formula  space group  functional  high-frequency dielectric constant  lowest optical phonon frequency at Γ [cm⁻¹]  highest optical phonon frequency for q → 0 including the nonanalytic term [cm⁻¹]
ScGaO3  No. 185  DFT (r2SCAN)  4.17  115  734